Within DFT-PBEsol, hexagonal GeNbTi (10-10) (P-62m) (11.9 Å slab) is found to have a workfunction of 4.22 eV.

Within HSEsol, the (0001) surface of Zn4Al3 (P63/m) (4.6 Å film) is found to have a workfunction of 4.26 eV.

Within DFT (LDA), tetragonal LiN2U (001) (I4_1/amd) (13.8 Å slab) is found to have a workfunction of 2.19 eV.

The (0001) surface of ScVO3 (R-3) (9.3 Å film) was studied in PBEsol+SOC, where its workfunction equals 4.64 eV.

A 2D slab of trigonal Ag2Br6Rh (P-31m) (N = 2 layers) was studied in r2SCAN+rVV10, where its workfunction equals 6.44 eV.

Within r2SCAN+SOC, a neutral antimony monovacancy in a sheet of Cu2Sb2Se5 (supercell size: 36 atoms) (remark: doubtful) is found to have a workfunction of 5.56 eV.

Within DFT-HSE06, monoclinic Hf5N6Y (010) (C2/m) (4.8 Å slab) is found to have a workfunction of 3.49 eV.

Within DFT-PBEsol, tetragonal GeMoSi (101) (P4/nmm) (12.4 Å slab) is found to have a workfunction of 4.91 eV.

Within DFT-HSE06, tetragonal C2N2Nb3Ti (100) (I4/mmm) (10.9 Å slab) is found to have a workfunction of 3.40 eV.

Within OFR2, the (110) surface of Mg5Sn2 (Ibam) (13.1 Å film) is found to have a workfunction of 3.55 eV.

Within vdW-DF2, Bi substituting for Pt (site 4 of 4) in a sheet of Pt4S3Se5 (12.5% Bi) (remark: doubtful) is found to have a workfunction of 5.22 eV.

tetragonal GaNb (101) (I4_1/amd) (10.7 Å slab) was studied in DFT-r2SCAN, where its workfunction equals 3.96 eV.

Within BLYP, hexagonal Ba3MnN3 (0001) (P6_3/m) (13.6 Å slab) is found to have a workfunction of 0.82 eV.

orthorhombic Ga3Y4Zn (100) (Imm2) (9.9 Å slab) was studied in DFT-r2SCAN, where its workfunction equals 3.23 eV.

The (100) surface of Zr2Ge (I4/mmm) (7.8 Å film) was studied in DFT-PBEsol, where its workfunction equals 3.63 eV.

Within mBEEF, the (001) surface of HfAuIn (Cmcm) (8.4 Å film) is found to have a workfunction of 3.97 eV.

tetragonal CaLa2Mg (110) (P4/mmm) (8.5 Å slab) was studied in r2SCAN+D3(BJ)-ATM, where its workfunction equals 2.87 eV.

Within rMS-RPBEl, tetragonal Ge3LaOs (100) (I4mm) (17.7 Å slab) is found to have a workfunction of 3.98 eV.

triclinic Hf2Sc8Zr (110) (P-1) (8.6 Å slab) was studied in HISS, where its workfunction equals 3.06 eV.

Within DFT-r2SCAN, tetragonal Al4Co5Cr (101) (P4/mmm) (11.1 Å slab) (remark: doubtful) is found to have a workfunction of 4.06 eV.

Within DFT-r2SCAN, the (001) surface of Sc2Pd3Au4 (C2/m) (8.0 Å film) is found to have a workfunction of 4.72 eV.

Within DFT-r2SCAN, a (10-10) slab of PtSrZn (ca. 12 Å thick, in the ordered crystal's own setting, outermost Sr sites occupied by Ba) is found to have a workfunction of 1.83 eV.

cubic CoFeGaRh (110) (F-43m) (6.2 Å slab) was studied in optPBE-vdW, where its workfunction equals 4.90 eV.

A (110) slab of AgMgZr (ca. 12 Å thick, in the ordered crystal's own setting, outermost Ag sites occupied by Au) was studied in SCAN+rVV10, where its workfunction equals 4.13 eV.